At the DFT (r2SCAN) level, Nb diffusion via vacancies in tetragonal titanium trialuminide (TiAl3) (space group I4/mmm, #139) (starting from Nb_Al + V_Al, lowest-energy pair with Nb moved to the Ti site) shows a q_Bader(Nb) at the transition state of -0.43 e, a magnetic moment of Nb at the transition state of 0.03 μB, a relaxation volume at the saddle point of -0.1 Å^3, a shortest Nb–Al separation in the transition-state geometry of 2.68 Å and a shortest Nb–Ti separation in the transition-state geometry of 2.86 Å.

According to DFT (r2SCAN), Nb on W's site in amorphous W64B20N16 (mean over sites) (remark: a learned potential made the glass) has an atoms-in-molecules (AIM) charge on Nb of 1.20 e, a volume of the Bader basin of Nb of 12.5 Å^3, a Nb magmom of 0 μB and a shortest Nb–X distance (X = any atom) of 2.12 Å.

According to DFT (r2SCAN), F(i)–Nb(Hf) in m-hafnium oxide (charge 0, atom: Nb with 7 O at 1.90 to 2.26 Å, part of the defect) has a QTAIM atomic charge of Nb in the ground state of 2.81 e.

At the DFT (r2SCAN) level, Nb on Mo's site in MoSi2 (space group I4/mmm) shows a partial charge on niobium from Bader analysis of 0.75 e, a μ(Nb) of 0 μB, a trace of the relaxation volume tensor of 3.4 Å^3, a nearest Nb–Si separation of 2.62 Å and a nearest Nb–Mo separation of 3.22 Å.